First-principles data

HSE06 hybrid DFT gives MnSn2 (I4/mcm) a magnetic moment of 1.04 μB/atom.